First-principles data

According to r2SCAN+rVV10, the etch step *Al + *NH2 + HF(g) + NH3(g) → *Al-F + NH3(g) + NH3(g) (HF turning NH2 into NH3, with NH3 as the proton's relay) on NH₂/H-terminated AlN(101̄0) (one NH₂ per surface Al, one H per surface N) (supercell cross-section 0.93 nm²) has a change in the cell's outward dipole (after the step, with any gaseous product gone, from the surface before the step) of -0.14 e Å. At the r2SCAN level, Be solute at the Σ5(310)[001] STGB in fcc Cu (Cu substitutional site, 2.7 Å off the boundary plane, 1 solute/0.81 nm²) (remark: this method missed its lab check) shows a segregation energy from a substitutional site in bulk Cu (negative if bound) of -0.04 eV. At the LDA level, BP on WSSe (Se-W-S from the bottom) in AbA Ba stacking (site letters run upward, cations lowercase and anions uppercase, layers constrained to equal in-plane lattice constants) (remark: not checked against measurements) shows a valence band maximum relative to the vacuum above of -5.354 eV and a conduction band minimum relative to the vacuum above of -4.496 eV. At the LAK on r2SCAN geometries level, In-site-doped InP (F-43m) with 3.1×10²⁰ Ca atoms per cm³ (1.56% of that sublattice) (periodic dopant array, charge state q = 0, cell fixed to the undoped r2SCAN+rVV10 lattice, no SOC) (remark: the same calculation in HSE06 missed its lab check) shows a computed change in the band gap (undoped host with as many holes in jellium) of 0.005 eV, a rise of the absorption edge (undoped host with as many holes in jellium) of 0.213 eV, an optical effective mass (undoped host with as many holes in jellium) of 0.539 m_e and a unscreened plasma energy (undoped host with as many holes in jellium) of 0.886 eV. At the rev-vdW-DF2 level, solid Ru(C5H4Me)2 (molecular crystal, space group P21/c, 4 formula units per primitive cell, hypothetical packing copied from the Fe analogue) (remark: this method missed its lab check on differences between like compounds; melting and decomposition are ignored; this method overstates metal-organics' vapor pressures, on average over tenfold; this functional's sublimation energies depend on the pseudopotentials) shows a log10 of the vapor pressure in Pa (25 °C) of -0.1. At the r2SCAN level, Ca on Os's site in Os (P63/mmc) (remark: not checked against measurements) shows a solution energy (against bulk Ca) of 3.33 eV. According to rev-vdW-DF2, an ordered monolayer of the thiol C11H25NS (R-SH → RS* + ½ H2, R = 11-aminoundecyl) on bare Pt(111) (remark: not checked against measurements; a small difference, which magnifies errors) has a reaction energy per added molecule (on going from 3.75 to 4.28 per nm², negative if favourable) of -1.9 eV and a reaction energy per added molecule (on going from 4.28 to 5.00 per nm², negative if favourable) of -1.6 eV. At the r2SCAN level, an O atom (neighbours Ga at 1.84 Å (which has 4 O), Ga at 1.87 Å (4 O), Ga at 1.97 Å (5 O); 3.14 Å from the defect) at an O vacancy (charge +2; the missing O was bonded to 3 Ga; nearest metals Ga at 1.5 Å, Ga at 2.0 Å, Ga at 2.8 Å, Ga at 3.0 Å and Ga at 3.4 Å) in a-GaZnO (Ga:Zn = 5:1) (remark: not checked against measurements; a learned potential made the glass; without the cell's charged background, about 0.2 eV higher per unit of positive charge; with the core hole its sign may differ) shows an initial-state O 1s binding-energy shift (relative to its element's mean in the defect-free film) of -0.15 eV and an initial-state O 1s binding-energy shift (relative to the same atom without the defect) of -1.11 eV. According to r2SCAN+rVV10, an antiparallel bilayer of CdI₂-structured ZnBr₂ atop GaSe in the AbbA BaC stacking order (site letters run upward, cations lowercase and anions uppercase, layers constrained to equal in-plane lattice constants) (remark: not checked against measurements) has a valence band maximum relative to the vacuum above (at 0.21 of the way from Γ to K) of -5.969 eV, a share of the valence band maximum on layer 1 from the bottom of 96 %, a share of the valence band maximum on layer 2 from the bottom of 4 %, a conduction band minimum relative to the vacuum above (at M) of -3.533 eV, a share of the conduction band minimum on layer 1 from the bottom of 51 % and a share of the conduction band minimum on layer 2 from the bottom of 49 %. According to harmonic transition-state theory on optB88-vdW//rev-vdW-DF2, the reaction MoF5* → MoF4* + F* on Mo(110) precovered with 3.6 C2H5 per nm² (1.12 nm² cell) (remark: the same calculation in rev-vdW-DF2 missed its lab check on clean surfaces' barriers; it may split as it lands; may be too fast, as any rise to the separated fragments isn't counted) has a log10 of the forward rate constant in s⁻¹ (200 °C) of 9.2, a log10 of the forward rate constant in s⁻¹ (300 °C) of 9.8 and a log10 of the forward rate constant in s⁻¹ (400 °C) of 10.3. At the HSE06 level, a Pd atom occupying a Si lattice site in 4H-silicon carbide (4H polytype, charge -1, spin 3/2, on the hexagonal site of Si, about C3v symmetry, nucleus: Pd with 4 C at 2.08 to 2.09 Å, part of the defect and with the most spin) shows a net spin on the atom (in its Voronoi cell) of 1.016 electrons, a net s spin on the atom (in its PAW sphere) of -0.003 electrons, a net p spin on the atom (in its PAW sphere) of 0.101 electrons, a net d spin on the atom (in its PAW sphere) of 0.723 electrons and a net f spin on the atom (in its PAW sphere) of 0.001 electrons. According to DD-r2SCAN, a vanadium substitutional in α-germanium (global-minimum configuration found for each charge state) has a relaxation volume (charge -1, Fermi level at the valence band top) of 5.0 Å³, a relaxation volume (charge -1, Fermi level at the conduction band bottom) of -2.7 Å³, a slope of the formation energy with tensile biaxial strain in the (001) plane (charge -1, Fermi level at the valence band top) of -30 meV/% and a slope of the formation energy with tensile strain under uniaxial stress along [110] (charge -1, Fermi level at the valence band top) of -15 meV/%. According to one-shot HSE06 on r2SCAN+rVV10 orbitals and geometries, free-standing TiO₂ in the rutile structure (P42/mnm, (110) slab, thickness = 6 cation layers) (unpassivated slab, 2×1 in-plane supercell, 1 Hf in place of Ti per 38 Å², dopants in the second cation plane) (remark: not checked against measurements; one-shot gaps come out too wide in this compound; the k-mesh can miss a band edge) has an electron affinity (face near the dopants) of 4.63 eV, an electron affinity (far face) of 4.35 eV and a computed band gap (counting any surface states) of 3.95 eV. At the HSE06 ΔSCF on r2SCAN+rVV10 geometries level, a surface Ti atom (bonded to 5 O and H; 0.9 Å below the adsorbate-free surface's top heavy atom) beside intact adsorbed trisilylamine on bare anatase TiO2(101) (coverage 0.86 per nm²) (remark: its lab check passed, but had no case like this; at best metastable, as a reacted form is lower; less sure, as electrons probably drifted into a level that the hole pulls down; less sure for a transition metal in a compound) shows a core-level Ti 2p3/2 binding-energy shift (relative to the substrate's own line) of -0.21 eV. At the r2SCAN+rVV10//rev-vdW-DF2 level, RhH(CO)₄ on NH/Rh(111) at a precoverage of 6.0 NH/nm² (cell cross-section 1.01 nm^2) (remark: the same calculation in rev-vdW-DF2 missed its lab check on clean surfaces; a bond is so stretched that an adsorbate may be little more than its pieces; the layer rearranges into a higher form than its reference, and a lower one may exist; an adsorbed state may be short-lived; it may split as it lands; the slab's lower magnetic state isn't used) shows an adsorption energy (negative if bound) of -3.58 eV and a change in adsorption energy from the clean surface (positive if weaker) of 0.82 eV. According to LDA, calcium and niobium co-doped tetragonal-phase ZrO₂ (P42/nmc), at 6.25% and 12.5% of cation sites, respectively (0 GPa, Zr₂₆Nb₄Ca₂O₆₄ quasirandom supercell, single configuration) (remark: not checked against measurements; the cell is held, and may deform if free) has a mean optical permittivity of 5.71. According to LDA on r2SCAN+rVV10 geometries, a metal-ferroelectric-metal stack of (111)-oriented Pca2_1 Hf₀.₅Zr₀.₅O₂ and Rh(111) electrodes at zero bias (6 cation planes thick, ordered alloy, fcc Rh strained to fit the film, abrupt single-domain model, polarization counted from cubic fluorite, with 1/2 O removed and 1/2 N added for each outermost cation at its top interface) (remark: not checked against measurements) has a difference between the polarities in the two interfaces' mean electron barrier (polarized up minus down) of -0.14 eV and an energy difference between the polarities (polarized up minus down) of -0.05 J/m². According to HSE06-D3(BJ)//r2SCAN+rVV10, the etch step *OH + *OH → *O + H2O(g) (H2O forming from OH and a neighbouring OH; once the site has reacted with 2 HBr) on bare hexagonal La2O3(0001) (1.20 nm² cell) (remark: not checked against measurements; the initial surface may have a lower form) has an activation barrier of 1.12 eV. According to r2SCAN+rVV10, a ferroelectric Pca2_1 Hf₀.₅Zr₀.₅O₂(001) film sandwiched between Mo(110) electrodes under short-circuit conditions (8 cation planes thick, ordered alloy, bcc Mo strained to fit the film, abrupt single-domain model, polarization counted from cubic fluorite, with Zn in place of all the outermost cations and 1 O removed for each outermost cation at its top interface, polarized toward the top interface, planes counted from the interface that the polarization points away from) (remark: not checked against measurements; the film became distorted at an interface) has a mean cation Bader charge in cation plane 7 of 2.64 e and a mean cation Bader charge in cation plane 8 of 0.70 e. At the transition-state theory on rev-vdW-DF2//r2SCAN+rVV10 level, the reaction SiH(NMe2)3 → SiH(NMe2)2* + NMe2* (dissociative adsorption) on bare α-Al2O3(0001) (slab area 1.37 nm² per cell) (remark: r2SCAN+rVV10 missed its lab check on barriers) shows a log10 of the rate constant of crossing the barrier in s⁻¹ (from the adsorbed state, 100 °C) of 6.7, a log10 of the rate constant of crossing the barrier in s⁻¹ (from the adsorbed state, 200 °C) of 8.0, a log10 of the rate constant of crossing the barrier in s⁻¹ (from the adsorbed state, 300 °C) of 8.8 and a log10 of the rate constant of crossing the barrier in s⁻¹ (from the adsorbed state, 400 °C) of 9.4. At the r2SCAN level, a Ga atom (bonded to 4 O; 3.58 Å from the defect) at an O vacancy (charge +2; the missing O was bonded to 3 Ga; nearest metals Ga at 2.1 Å, Ga at 2.2 Å, Ga at 3.0 Å, Ga at 3.1 Å and Ga at 3.3 Å) in amorphous Ga2O3 (remark: not checked against measurements; a learned potential made the glass; without the cell's charged background, about 0.2 eV higher per unit of positive charge; with the core hole its sign may differ) shows an initial-state Ga 1s binding-energy shift (relative to its element's mean in the defect-free film) of 0.28 eV and an initial-state Ga 1s binding-energy shift (relative to the same atom without the defect) of 0.08 eV. At the LC-ωPBE-D3(BJ)/SMD//B3LYP-D4 level, H₃PO₄-assisted hydrolysis of the Si–N bond in the silicon nitride cluster model Si(NH₂)₂F-N(SiH₃)₂ in aqueous solution (microsolvated by 3 extra waters, 1 mol/L etchant, associative route) (remark: this method missed its lab check; probably overstates the barrier, as another protonated group would leave first; counts from a minimum that may not be reached; ωB97M-V's Si-N barriers are far below those from measured etch rates) shows a Gibbs energy barrier at 25 °C (largest rise from the reactants or any minimum reached first, even off the path) of 42.3 kJ/mol and a log10 of the Eyring rate per bond in s⁻¹ (25 °C, 1 mol/L of etchant) of 5.4. At the harmonic transition-state theory on r2SCAN+rVV10//rev-vdW-DF2 level, the reaction Hacac* → acac* + H* on Al-terminated Ni2Al3(10-11) (Hacac: acetylacetone (enol), acac: acetylacetonate) (remark: the same calculation in rev-vdW-DF2 missed its lab check on barriers) shows a log10 of the forward rate constant in s⁻¹ (200 °C) of 2.2, a log10 of the forward rate constant in s⁻¹ (300 °C) of 4.2, a log10 of the forward rate constant in s⁻¹ (400 °C) of 5.6, a log10 of the backward rate constant in s⁻¹ (300 °C, per site at unit coverages) of -4.7 and a log10 of the reaction probability per collision from the gas (300 °C) of 0.0. According to HSE06, substitutional N on an O site with added H near the amorphous HfO₂/amorphous In₃GaZn₂O₈ interface (in the amorphous In₃GaZn₂O₈, 0.5 Å away from interface 1) (remark: one site in one model; the passivant doesn't stay bonded at the defect; this method missed its lab check) has an isotropic N-14 hyperfine coupling of the atom with the most spin (charge state +5) of 44.0 MHz.